Q: What does BEEF-vdW on rescaled rev-vdW-DF2 geometries give for C at a subsurface interstitial site of Mo(111) (1.9 C atoms/nm², lowest-energy site within 2.15 Å below the surface) (remark: the same calculation in rev-vdW-DF2 missed its lab check on pure metals)?
A: The absorption energy E$_{abs}$ (C from gaseous CH$_{4}$ minus 2 H$_{2}$, negative values exothermic) is 2.19 eV and the ΔE vs. C(ads) is 0.92 eV.

Task: estimate the HSE result for m-phase HfO$_{2}$ (P21/c), Mg dopant at 3.12% of cation sites, O vacancies at 1.56% (charge-compensating) and 3.12% (uncompensated) of O sites (unstressed, disorder represented by a single Hf$_{31}$MgO$_{61}$ quasirandom cell) (remark: not checked against measurements).
Answer: average low-frequency dielectric constant at constant strain 17.0, direction-averaged optical permittivity 4.53, smallest principal component of the clamped static dielectric tensor 14.4, intermediate principal static dielectric constant (strain-clamped) 17.5 and maximum principal value of the clamped static dielectric tensor (constant strain) 19.0

Task: estimate the HSE06 ΔSCF on r2SCAN geometries result for an O atom (neighbours Ga at 1.82 Å (which has 4 O), Ga at 1.87 Å (4 O), Ga at 2.19 Å (5 O); 2.62 Å from the defect) at an O vacancy (charge +2; the missing O was bonded to 2 Ga and 1 Zn; nearest metals Ga at 1.6 Å, Ga at 2.4 Å, Zn at 2.7 Å, Ga at 3.0 Å and Ga at 3.5 Å) in amorphous InGaZnO_x (In/Ga/Zn molar ratio 1/4/1) (remark: not checked against measurements; a learned potential made the glass; includes a lasting rearrangement of the glass; without the cell's charged background, about 0.2 eV higher per unit of positive charge).
Answer: O 1s core-level binding energy shift relative to the O average in the defect-free film 0.65 eV

Task: estimate the HSE06 ΔSCF on r2SCAN+rVV10 geometries result for an N atom (in C6H19N3OTa; bonded to 2 C and Ta; one of 2 alike) of the adsorbed product of the step O-Ta(NMe2)4* + H2O → O-Ta(NMe2)3(OH)* + HNMe2 (earlier: Ta(NMe2)5 binds at O-H and loses NMe2 as HNMe2) on amorphous InGaZnO4 with 6.9 OH per nm² (coverage 0.86 per nm²) (remark: not checked against measurements; one small patch, and a learned potential made the glass; the surface is metastable, as it has a lower form; the product may have lower forms).
Answer: N 1s core-level shift vs. N bonded to 2 C and Ta in gas-phase Ta(NMe2)5, averaged over 5 such atoms -0.17 eV

Q: What does RPBE give for diffusion of zirconium atoms along the Σ9 coincidence-site-lattice symmetric tilt boundary (221)[1-10] in fcc copper (remark: the same calculation in r2SCAN missed its lab check; may depend on the cell's width)?
A: The total activation energy for diffusion along [11-4] is 1.57 eV, the activation energy in the easiest direction minus the bulk value is -0.55 eV and the activation energy in the easiest direction minus the bulk value, plus the segregation energy is -1.27 eV.

Task: estimate the GGA-PBEsol result for wurtzite-structure ZnS with 16.7% of its cation sites occupied by Ca (zero external stress, single Zn$_{40}$Ca$_{8}$S$_{48}$ SQS cell, concerted ferroelectric switching via layered hexagonal geometry) (remark: the same calculation in r2SCAN+rVV10 missed its lab check; real films switch at far lower fields).
Answer: intrinsic coercive field for forward switching, from the steepest slope of the energy path 26.7 MV/cm and backward intrinsic coercive field (maximum-slope estimate from the switching path) 27.3 MV/cm

Q: What does r2SCAN with half a core hole give for an O atom (neighbours Zn at 1.91 Å (which has 4 O), In at 2.07 Å (5 O), In at 2.15 Å (4 O); 3.46 Å from the defect) at an O vacancy (charge 0; the missing O was bonded to 3 In and 1 Zn; nearest metals In at 1.9 Å, In at 2.2 Å, Zn at 2.5 Å, In at 2.6 Å and Ga at 3.2 Å) in amorphous InGaZnO_x (In/Ga/Zn molar ratio 4/1/1) (broadening of 1 eV, energy axis shifted so the ZnO peak matches experiment) (remark: not checked against measurements; a learned potential made the glass)?
A: The O K-edge absorption cross section at the 1st of 3 peaks is 0.94 Mb, the X-ray absorption cross-section σ at the 2nd of 3 O K-edge peaks is 1.03 Mb and the O K-edge XANES peak cross-section (peak 3 of 3) is 0.70 Mb.

Task: estimate the HSE result for a defect pair of a La dopant on a Hf site and a C dopant on an O site in monoclinic hafnia (O site type: 4 × Hf at mean 2.20 Å, spin polarization 0 μB at q = -1 and 1 μB at q = -2, metastable minimum used for q = -2) (remark: a lower electronic state was found; such values missed their lab check).
Answer: reorganization energy in charge state -1, from the optimized geometry of charge state -2 2.05 eV, Huang–Rhys factor for lattice relaxation after the charge-state change -2 → -1, evaluated in charge state -1 51, effective mode energy in charge state -1, one-dimensional -1/-2 configuration coordinate 37 meV and effective mode energy in charge state -2, one-dimensional -1/-2 configuration coordinate 27 meV

Task: estimate the r²SCAN result for Ru (ruthenium metal) (Fm-3m) (relaxed [111] tensile loading at a fixed hydrostatic pressure of 4 GPa, with the pressurized crystal as the stress and strain reference) (remark: past the first instability in r2SCAN).
Answer: separation of the neighboring ruthenium atoms pulled apart most under tensile loading to 20% strain 3.011 Å, separation of the neighboring ruthenium atoms pulled apart most under tensile loading to 22.5% strain 3.056 Å and separation of the neighboring ruthenium atoms pulled apart most under tensile loading to 25% strain 3.101 Å

Task: estimate the r²SCAN result for c-BN:Si (F-43m) with Si_B on 3.12% of B sites, 2.7×10²¹ cm⁻³ (without spin-orbit coupling, periodic arrangement of neutral dopant atoms, undoped bulk r2SCAN cell dimensions) (remark: the same calculation in HSE06 missed its lab check).
Answer: calculated E$_{g}$(charged) − E$_{g}$(neutral) for the undoped host with as many extra electrons in jellium -0.023 eV, Drude effective mass of the pure host with as many conduction electrons on a homogeneous positive background 0.441 m₀ and unscreened plasma energy E$_{p}$ of the undoped host with an equal conduction-electron density on a uniform positive background 2.88 eV

Q: What does ωB97M-V//ωB97X-D3(BJ) give for the gas-phase reaction SiCl(CH3)3 + Si(NH2)(OSiH3)3 → Si(CH3)3(NH2) + SiCl(OSiH3)3 (second reactant: a molecular model of an amino group on oxide; surface modeled: silicon oxynitride) (remark: not checked against measurements)?
A: The reaction Gibbs energy Δ$_{r}$G at 100 °C and 1 bar is 24.0 kJ/mol, the reaction Gibbs energy Δ$_{r}$G at 200 °C and 1 bar is 23.7 kJ/mol, the reaction Gibbs energy Δ$_{r}$G at 300 °C and 1 bar is 23.5 kJ/mol and the reaction Gibbs energy Δ$_{r}$G at 400 °C and 1 bar is 23.3 kJ/mol.

Task: estimate the r2SCAN+rVV10 result for the reaction Si-O + H2S → Si-SH + H-O of one molecule with one Si-O bond in phosphosilicate glass with one P to eight Si (modelled as Si32P4O74) (at one 1.63 Å bond picked for a low product, with the attacked Si bonded to 4 O, and the leaving O to 2 Si at an angle of 137° to the bond, with the molecule beside it, before it reacts) (remark: the glass is a bond-switching model).
Answer: distance between the attacked Si and the leaving O 1.63 Å, d(Si–S) between the attacked atom and the S from the molecule 4.51 Å, distance between the S of the molecule and the transferred H 1.34 Å and leaving O–transferred H separation 4.11 Å

Q: What does HSE06 on r2SCAN geometries give for a Zn atom (neighbours O at 1.91, 1.95 and 1.99 Å; H at 1.64 Å; nearest metal Zn at 2.62 Å; 1.64 Å from the defect) at interstitial H (charge -1; as H on metal; nearest metals Zn at 1.6 Å, Zn at 1.7 Å, In at 3.3 Å, Zn at 3.5 Å and In at 3.6 Å) in indium zinc oxide (amorphous, 1 In per 1 Zn) (remark: such values missed their lab check; a learned potential made the glass; usually not the lowest form at this charge)?
A: The C_Q (e²qQ/h) of ⁶⁷Zn is 13.8 MHz and the quadrupole asymmetry parameter η is 0.63.

Q: What does collision-limit rate theory on ωB97M-V//ωB97X-D3(BJ) give for the gas-phase ligand-exchange reaction ScHBr$_{2}$ + AlH$_{3}$ → ScH$_{2}$Br + AlH$_{2}$Br (remark: not checked against measurements; no saddle was found, and the real rate may be far lower; the pair may be trapped as a complex)?
A: The log₁₀ of the upper-bound fraction of reactive collisions at 100 °C (infinite-pressure limit) is -8.1, the log₁₀ of the upper-bound fraction of reactive collisions at 200 °C (infinite-pressure limit) is -6.2, the log₁₀ of the upper-bound fraction of reactive collisions at 300 °C (infinite-pressure limit) is -5.0 and the log₁₀ of the upper-bound fraction of reactive collisions at 400 °C (infinite-pressure limit) is -4.1.

Q: What does GGA-PBEsol give for B diffusion along the Σ11 (332)[1-10] symmetric tilt grain boundary in bcc W (remark: the same calculation in r2SCAN missed its lab check)?
A: The total activation energy for diffusion along [1-10] is 2.53 eV, the total activation energy for diffusion along [11-3] is 1.05 eV, the activation energy in the easiest direction minus the bulk value is -0.56 eV and the activation energy in the easiest direction minus the bulk value, plus the segregation energy is -3.49 eV.

Task: estimate the RPBE//r2SCAN+rVV10 result for the etch step (*GeH)(*Si)2Si(OH) + HF(g) → (*GeH)(*Si)SiF(OH) + *SiH (HF breaking the Si-Si back bond) on Si0.5Ge0.5(100), with OH on each dimer's Si and H on its Ge, on alternate sides of the row (at a site where one Si atom starts bonded to O at 1.66, Si at 2.35, Si at 2.37, Ge at 2.47 Å, 1.22 nm² cell) (remark: not checked against measurements; one random arrangement of the alloy).
Answer: pre-reaction adsorption energy, negative for a bound state -0.30 eV and energy of the product relative to the separated reactants -0.46 eV